First-principles data

## I-4 Ni3P(110) on Fm-3m NaBr(100)
r2SCAN+rVV10 with HSE06 band edges results
remark: this method failed a lab check: a barrier's change between two metals on one substrate
electron barrier: 2.19 eV
hole barrier: 3.15 eV

## C2/m Ta2Te3(20-1) grown on F-43m ZnS(100)
r2SCAN+rVV10 results
remark: this method failed a lab check: work of separation
work of separation: 0.296 J/m²

## Pnma SrSnO3(010) grown on R-3 CaSnO3(01-12)
r2SCAN+rVV10 results
work of separation: 2.77 J/m²
shortest distance across: 2.03 Å
interface dipole: 0.626 eV

## intermetallic Ti2Co in I4/mcm
PBEsol results
net magnetic moment: 0.00 μB per atom

## amorphous LaLuO3/4H-SiC stack
r2SCAN results
remark: a learned potential made the glass
insulator density: 7.51 g/cm³
insulator's optical permittivity: 3.97

## CrB2 in R-3m
r2SCAN results
formation energy: -0.34 eV per atom
measured: CrB2 (C32, hexagonal, P6/mmm): formation enthalpy = -31 kcal/mol

## R-3c TeO3(11-20) on Pm-3m SrZrO3(110)
r2SCAN+rVV10 with HSE06 band edges results
valence offset (film less substrate): -0.985 eV
conduction offset (film less substrate): -2.69 eV

## Fm-3m ZrO2(110) on P42/mnm GeO2(110)
r2SCAN+rVV10 results
work of separation: 1.44 J/m²
shortest distance across: 1.75 Å
interface dipole: -2.14 eV